Simulation summary

α-cristobalite SiO2(101) with 4.9 single silanols per nm², band of the bend of OH bonded to Ru and Si (mixed with the Si-O stretch of O bonded to Ru and Si; one mode per cell) at the reacting site after the step O-Ru(EtCp)* + N2H4 → O-Ru(NHNH2)* + EtCpH (earlier: Ru(EtCp)(dmpd) binds at O-H and loses dmpd as Hdmpd; dmpd = 2,4-dimethylpentadienyl), 1.6 nm² cell | rev-vdW-DF2 (remark: such values missed their lab check in r2SCAN+rVV10; the product may have lower forms) | ν̃_harm: 1035 cm-1